First-principles data

formula	case	theory	remark	overall permeation barrier along the optimal minimum-energy path (MEP) through the glass, referenced to the isolated gas species [eV]	diffusion barrier (highest point on the lowest-barrier path through the glass, relative to the lowest-energy site) [eV]
vitreous Si₃N₄	one Ar atom, diffusion bottleneck in a single cell, its center 1.92 Å from the closest atom of the guest-free glass, closest contact d(Ar–N) = 2.36 Å	r2SCAN on r2SCAN+rVV10 geometries	not checked against measurements; a learned potential made the glass; bonds of the glass change; the gas only turns or shifts at the saddle; counted from a lower form of the glass; a lower path may be missing	8.65	6.93
amorphous SiOCN with 11% H (modelled as Si40O40N18C10H14)	one N2 molecule, at one cell's bottleneck, in a ring of 11 Si, 2 C, 2 N and 7 O atoms, centred 2.24 Å from the nearest atom of the undisturbed glass, closest contact N to H 2.41 Å	rev-vdW-DF2 on r2SCAN+rVV10 geometries	not checked against measurements; the glass is a bond-switching model; for the intact gas, which may also react with the glass	0.31	0.59
vitreous InGaZnO₄	one H2O molecule, diffusion bottleneck in a single cell, its center 1.65 Å from the closest atom of the guest-free glass, closest contact d(H–O) = 1.35 Å	r2SCAN on r2SCAN+rVV10 geometries	not checked against measurements; a learned potential made the glass; bonds of the glass change; for the intact gas, which may also react with the glass; the gas reacts beyond the saddle	2.83	2.99
phosphosilicate glass with one P to eight Si (modelled as Si32P4O74)	one CO2 molecule, at one cell's bottleneck, in a ring of 10 Si and 10 O atoms, centred 2.09 Å from the nearest atom of the undisturbed glass, closest contact C to O 2.52 Å	r2SCAN on r2SCAN+rVV10 geometries	not checked against measurements; the glass is a bond-switching model	1.01	1.19